DFT results

Task: estimate the MACE-MPA-0 (machine-learned potential) result for a neutral O monovacancy (V_O) (site 2 of 3) in ordered Sn0.25Si0.75O2 (Immm, orthorhombic) (36-atom cell, from the pure elements).
Answer: defect formation enthalpy ΔH_f 4.30 eV

Task: estimate the MACE-MPA-0 (machine-learned potential) result for a neutral Ge-on-Sn antisite (Ge_Sn) in ordered Sn0.25Ge0.75 (P63mc, hexagonal) (32-atom cell, Sn-rich).
Answer: defect formation enthalpy ΔH_f -0.05 eV

Q: What does DFT-LDA give for a neutral N monovacancy (V_N) in delta′-dititanium nitride (30-atom cell, Ti-rich) (remark: doubtful: it includes the strain energy of another functional's geometry)?
A: The defect formation enthalpy ΔH_f is 0.78 eV.

Q: What does DFT (PBEsol) give for neutral B in an interstitial position (B_i) in anti-Th3P4-type La4Sb3 (28-atom cell, La-rich)?
A: The defect formation enthalpy ΔH_f is 1.47 eV.

Task: estimate the DFT (PBE) result for a neutral Zr self-interstitial (Zr_i) in Ba2ZrSnO6 (P4/mmm, tetragonal) (30-atom cell, from the pure elements) (remark: doubtful: it includes the strain energy of another functional's geometry).
Answer: defect formation enthalpy ΔH_f 5.11 eV

Task: estimate the SevenNet-0 (machine-learned potential) result for a neutral O monovacancy (V_O) in B1 zinc monoxide (54-atom cell, O-rich).
Answer: defect formation enthalpy ΔH_f 4.49 eV

Task: estimate the DFT (PBEsol) result for a neutral Si monovacancy (V_Si) (site 7 of 15) in ordered Ge0.0625Si0.9375 (Cm, monoclinic) (48-atom cell, Si-rich) (remark: doubtful).
Answer: defect formation enthalpy ΔH_f 2.68 eV

Q: What does DFT (PBEsol) give for a neutral Zn monovacancy (V_Zn) (site 2 of 2) in ordered Cd0.5Zn0.5S (P3m1, trigonal) (32-atom cell, from the pure elements)?
A: The defect formation enthalpy ΔH_f is 4.02 eV.